[r2SCAN+rVV10] Pnma Ir2Si(100) on Fm-3m Pt(100): work of separation per unit area = 4.75 J/m2, shortest distance across the interface = 2.44 Å, work function of Ir₂Si minus that of Pt = -1.24 eV
[r2SCAN+rVV10] Ag₂BaSnS₄(001) [I222]/PtS(101) [P4₂/mmc]: work of separation per unit area = 0.91 J/m2, shortest distance across the interface = 2.33 Å, interface dipole = -0.46 eV
[r2SCAN+rVV10] Sr(101̄0) [P6₃/mmc]/Te₂SO₇(010) [Pmn2₁] (remark: this method failed a lab check: work of separation): work of separation per unit area = 3.37 J/m2
[r2SCAN+rVV10 with HSE06 band edges] Fm-3m CaO(100) on P-3m1 La2O3(0001): barrier height for holes going from CaO to La₂O₃ = 0.59 eV, barrier height for electrons going from La₂O₃ to CaO = 0.62 eV
[r2SCAN with HSE06 band edges] Ge(001)–ZrPt₃ interface (remark: this method failed its lab check): n-type Schottky barrier height = 0.53 eV, p-type Schottky barrier height = 0.13 eV
[r2SCAN+rVV10] La(001) on Hf-ended SrHfO3(010) (orthorhombic perovskite structure) (remark: this method failed a lab check: a work of adhesion's change between two substrates): interface separation energy = 1.84 J/m2, adhesion energy Wad (capped at twice the metal's surface energy) = 1.68 J/m2, contact angle θ = 0 °
[DFT-HSE06] AGSe (AgGaSe₂) [I4̄2d]: calculated E_CBM − E_VBM with spin-orbit coupling = 1.41 eV [lab value: band gap 1.8 eV (chalcopyrite, 298 K, direct)]
[r2SCAN+rVV10] Fm-3m NiSi2(110) on Pnma CaZrO3(010): shortest distance across the interface = 1.69 Å, interface dipole = 1.34 eV
[a dielectric-dependent hybrid + spin-orbit coupling] La0.5Y0.5ScO3/SrGeO3 on SrTiO3(001) (remark: this method failed a lab check: barrier for electrons): barrier height for electrons going from La₀.₅Y₀.₅ScO₃ to SrGeO₃ = -4.200 eV
[r2SCAN+rVV10] Ti₂AlC(0001) [P6₃/mmc]/Sm(0001) [P6₃/mmc]: work of separation per unit area = 3.03 J/m2, shortest distance across the interface = 3.01 Å, work function of Ti₂AlC minus that of Sm = 1.44 eV
[r2SCAN+rVV10 with HSE06 band edges] Tm₂O₂S(0001) [P3̄m1] with a Ca(111) [Fm3̄m] overlayer (remark: this method failed a lab check: a barrier's change between two metals on one substrate; 4f levels left out): n-type Schottky barrier height = 0.40 eV, p-type Schottky barrier height = 3.74 eV
[r2SCAN+rVV10] Pm-3n V3Sb(100) on I4/mcm Ba3SiO5(001) (remark: this method failed a lab check: work of separation): work of separation per unit area = 1.67 J/m2
[HSE06 + spin-orbit coupling] InₓAl₁₋ₓP (x = 0.375)/InₓAl₁₋ₓAs (x = 0.25) interface, strained to GaAs (001): barrier height for electrons going from In₀.₃₇₅Al₀.₆₂₅P to In₀.₂₅Al₀.₇₅As = 0.150 eV, barrier height for holes going from In₀.₃₇₅Al₀.₆₂₅P to In₀.₂₅Al₀.₇₅As = -0.500 eV, calculated band gap of In₀.₃₇₅Al₀.₆₂₅P = 2.141 eV, calculated band gap of In₀.₂₅Al₀.₇₅As = 1.791 eV
[r2SCAN+rVV10 with HSE06 band edges] 1L α-In₂Se₃ (tetrahedral In down) in contact with Pd(110) (remark: this method failed a lab check: a barrier's change between two contacts, against spectra): n-type Schottky barrier height = 0.693 eV, p-type Schottky barrier height = 0.844 eV
[r2SCAN+rVV10] ZrO₂(111̄) [P2₁/c]/CsPbF₃(100) [Pm3̄m]: work of separation per unit area = 0.97 J/m2, shortest distance across the interface = 2.08 Å, interface dipole = 1.35 eV
[DFT-r2SCAN] AlGaN₂(0001̄)–CaGe interface: interface energy = 1.27 J/m2
[r2SCAN+rVV10 with HSE06 band edges] WTeSe/ZrS₂ van der Waals heterostructure (remark: this method failed a lab check: barrier for holes): barrier height for holes going from ZrS₂ to WTeSe = -1.490 eV
[r2SCAN with hybrid band edges] GaN–amorphous Zn₀.₆Hf₀.₄O₁.₄ interface (remark: a learned potential made the glass; this method failed a lab check: barrier for electrons): conduction band offset (Zn₀.₆Hf₀.₄O₁.₄ minus GaN) = 0.772 eV
[DFT-r2SCAN] H in Cu at 850 K: Gibbs free energy of grain boundary segregation = -0.201 eV, ΔE_seg (deepest site) = -0.298 eV, ΔV per solute atom = 2.887 Å³
[r2SCAN with HSE06 band edges] Si(111)–HfGe interface: n-type Schottky barrier height = 0.04 eV, p-type Schottky barrier height = 1.08 eV
[r2SCAN+rVV10] WB(112) [I4₁/amd]/PbTiO₃(100) [P4mm] (remark: this method failed a lab check: work of separation): work of separation per unit area = 1.56 J/m2
[r2SCAN+rVV10] AlB₂(0001) [P6/mmm]/Ti₃Al(0001) [P6₃/mmc]: work of separation per unit area = 6.44 J/m2, shortest distance across the interface = 2.35 Å, work function of AlB₂ minus that of Ti₃Al = 1.58 eV
[DFT-r2SCAN] InGaP₂(001)–NbRh₃ interface: interface energy = -0.31 J/m2
[DFT-r2SCAN] AuPb2 on GaN(000-1): interface energy = 1.41 J/m2